Calculations on a Zn atom (bonded to 4 O at 1.91 to 2.16 Å) in melt-quenched amorphous InGaZnO4 (quench rate 270 K/ps) (defect-free, quenched sample 5) with r2SCAN (remark: such values missed their lab check; a learned potential made the glass) yield a ⁶⁷Zn NMR quadrupolar coupling parameter C_Q of 18.7 MHz and an asymmetry η_Q of the quadrupole coupling tensor of 0.02.